[PBEsol] intermetallic Ti3TaNb [C2/m, No. 12]: Debye temperature (elastic) = 266.2 K
[HSE06] GaAlBP3 [P3m1, No. 156], S_P center (next to 1 B), 1 in 27: computed width of the largest electronic gap close to EF = 1.577 eV, computed energy gap between occupied and unoccupied states = 0.000 eV
[r2SCAN] CaTi2O4 (calcium titanium oxide) [Cmcm, No. 63], Lu_Ca center, 1 in 6: density of states N(E) averaged over approximately EF ± 0.4 eV = 0.434 states/eV per atom
[r2SCAN] intermetallic Rh3Cu [I4/mmm, No. 139], (100) surface, 5.6 Å film: computed bandgap = 0.00 eV
[PBEsol] GdO2 (gadolinium oxide) [C2/m, No. 12], (010) surface, 7.8 Å film: ionization potential (IP) = 4.11 eV
[mBEEF] intermetallic BaMgZn2Ga2 [P-3m1, No. 164], neutral Va_Ba center, 24-atom cell, from the pure elements (remark: doubtful: it includes the strain energy of another functional's geometry): defect formation enthalpy ΔHf = 2.67 eV
[SevenNet-0 (machine-learned potential)] HfSnS3Te [P3m1, No. 156], Cl_S center (site 1 of 3), 1 in 12 (remark: doubtful: it includes the strain energy of another functional's geometry): substitution energy = -0.39 eV
[r2SCAN] Rb2NaRhCl6 (rubidium sodium rhodium chloride) [P-3m1, No. 164], (10-10) surface, 6.0 Å film: electron affinity χ = 3.43 eV
[vdW-DF-cx] Sr2InSn [Fm-3m], (110) surface, 8.5 Å film (remark: doubtful: it includes the strain energy of another functional's geometry): surface energy γ = 0.66 J m-2
[vdW-DF-cx] ordered HfSe1.5Te0.5 [P2/m, No. 10], neutral Te_Se center (site 3 of 3), 24-atom cell, from the pure elements (remark: doubtful: it includes the strain energy of another functional's geometry): defect formation enthalpy ΔHf = 0.79 eV
[PBEsol] Na2BiSbO4 [C2, No. 5], F_O center (3-fold site), 1 in 16: substitution energy = -0.55 eV
[r²SCAN+SOC] Y3Pt [Pnma], (100) surface, 7.0 Å film (remark: doubtful: it includes the strain energy of another functional's geometry): surface energy γ = 1.08 J m-2
[PET-OMat-S (machine-learned potential)] YO (yttrium oxide) [R-3m, No. 166], neutral Va_Y center (14-fold site), 28-atom cell, Y-rich: defect formation enthalpy ΔHf = 2.21 eV
[LDA] intermetallic LaAgPb [P63mc, No. 186], (11-20) surface, 9.7 Å film: electron work function = 3.74 eV
[rVV10] SbSI [C2/m, No. 12], As_S center, 1 in 12: substitution energy = 1.60 eV
[rVV10] GaS (gallium sulfide) [R-3m, No. 166], Ta_Ga center, 1 in 14: substitution energy = 2.18 eV